First-principles data

r²SCAN+rVV10 predicts that zinc blende AlN (σ = 0) has a cell volume divided by the number of cation sites of 20.80 Å3.

r²SCAN+rVV10 gives wurtzite GaN with Sc on 50% of the cation sites ((0001) film at -2% biaxial strain, one quasi-random Ga24Sc24N48 cell) a cell volume divided by the number of cation sites of 25.03 Å3, a unit-cell c/a ratio of 1.586, a u_avg (wurtzite internal parameter) of 0.3860 and a σ_in-plane, mean (+ tensile, − compressive) of -4.4 GPa.

r²SCAN+rVV10 predicts that wurtzite Al0.75Sc0.25N with Ga on 16.7% of the cation sites ((0001) film at +1% biaxial strain, one quasi-random Al28Sc12Ga8N48 cell, uniform polarization reversal through the layered hexagonal structure) has a transition-state volume per cation of 20.74 Å3, a lattice parameter ratio c/a of the transition-state structure of 1.383 and a theoretical band gap (at the transition state) of 2.20 eV.

r²SCAN+rVV10 gives Ga,Nb-codoped polar orthorhombic Hf0.5Zr0.5O2 (Pca2₁) with 12.5% Ga and 12.5% Nb on the cation sites (fully relaxed, one Hf12Zr12Ga4Nb4O64 SQS, lowest unconstrained polarization switching pathway found for 32 f.u.) (remark: the saddle is unconfirmed) a transition-state volume per cation of 33.32 Å3 and a theoretical band gap (at the transition state) of 3.68 eV.

r²SCAN+rVV10 predicts that layered hexagonal (held flat) AlN with Sc on 33.3% of the cation sites, with the dopants filling adjacent basal planes in turn (stress-free, Al32Sc16N48 cell) has a cell volume divided by the number of cation sites of 21.92 Å3 and a unit-cell c/a ratio of 1.217.

r²SCAN+rVV10 predicts that tetragonal (P42/nmc) ZrO2:Lu with Lu at a cation-site fraction of 6.25% and compensating V_O at an O-site fraction of 1.56% (polar-phase (111) in-plane lattice, ε_∥ = 0%, this phase in its lowest-energy epitaxial orientation, single quasirandom Zr30Lu2O63 supercell) has a cell volume divided by the number of cation sites of 33.69 Å3 and a σ_in-plane, mean (+ tensile, − compressive) of 0.6 GPa.

r²SCAN+rVV10 gives NaCl-type AlN with 4.17% Ca and 2.08% Ta substitution on the cation sublattice (cell and ions relaxed to zero stress, single Al45Ca2TaN48 SQS cell) a cell volume divided by the number of cation sites of 17.07 Å3.

r²SCAN+rVV10 predicts that vacancy-compensated Mg-doped Pca2₁ ZrO2, Mg on 3.12% of cation sites and vacancies on 1.56% of O sites ((111)-oriented film at -3% epitaxial strain, biaxial, one Zr31MgO63 special quasirandom structure, uniform switching through the Pbcm phase, oxygen ions passing through the cation planes) has a transition-state volume per cation of 32.26 Å3 and a theoretical band gap (at the transition state) of 3.85 eV.

r²SCAN+rVV10 predicts that wurtzite GaN with Y on 8.33% of the cation sites ((0001) film at -1% biaxial strain, one quasi-random Ga44Y4N48 cell, uniform polarization reversal through the layered hexagonal structure) has a transition-state volume per cation of 23.42 Å3, a lattice parameter ratio c/a of the transition-state structure of 1.652 and a theoretical band gap (at the transition state) of 2.34 eV.

r²SCAN+rVV10 predicts that tetragonal (P42/nmc) HfO2 with Lu on 6.25% of the cation sites and Ta on 6.25% of the cation sites (stress-free, one quasi-random Hf28Lu2Ta2O64 cell) (remark: the tetragonal cell is distorted, and is tetragonal only on average) has a cell volume divided by the number of cation sites of 33.22 Å3.

r²SCAN+rVV10 predicts that polar orthorhombic HfO2 with both Si substitution (3.12% of cation sites) and uncompensated O-site vacancies (3.12% of O sites) (no applied stress, one quasirandom Hf31SiO62 supercell, single-domain homogeneous reversal, Pbcm-mediated, O crossing from one side of the cation planes to the other) has a transition-state volume per cation of 31.82 Å3 and a theoretical band gap (at the transition state) of 1.56 eV.

r²SCAN+rVV10 gives polar orthorhombic (Pca21) Hf0.5Zr0.5O2 with Ca on 6.25% of the cation sites and compensating vacancies on 3.12% of the O sites ((111) film at +2% biaxial strain, one quasi-random Hf15Zr15Ca2O62 cell) a cell volume divided by the number of cation sites of 34.51 Å3, a ⟨δ_polar⟩ of the anions from fluorite sites of 0.239 Å and a σ_in-plane, mean (+ tensile, − compressive) of 5.8 GPa.

r²SCAN+rVV10 predicts that polar orthorhombic (Pca21) HfO2 with Ca on 6.25% of the cation sites and compensating vacancies on 3.12% of the O sites (stress-free, one quasi-random Hf30Ca2O62 cell, lowest unconstrained path found for polarization reversal in 32 formula units) has a transition-state volume per cation of 33.14 Å3 and a theoretical band gap (at the transition state) of 4.06 eV.

r²SCAN+rVV10 predicts that antipolar orthorhombic (Pbca) HfO2 with C on 12.5% of the cation sites (stress-free, one quasi-random Hf28C4O64 cell) has a cell volume divided by the number of cation sites of 33.19 Å3.

r²SCAN+rVV10 predicts that polar orthorhombic HfO2 with both Sn substitution (3.12% of cation sites) and uncompensated O-site vacancies (3.12% of O sites) (zero stress, one Hf31SnO62 SQS supercell, coherent switching path through the t-phase) has a transition-state volume per cation of 33.23 Å3 and a theoretical band gap (at the transition state) of 2.07 eV.

r²SCAN+rVV10 gives polar orthorhombic (Pca21) ZrO2 with Sc on 3.12% of the cation sites and F on 1.56% of the anion sites (stress-free, one quasi-random Zr31ScO63F cell, uniform polarization reversal with the polar and spacer layers swapping roles) (remark: another path to the same state is lower) a transition-state volume per cation of 36.54 Å3 and a theoretical band gap (at the transition state) of 5.03 eV.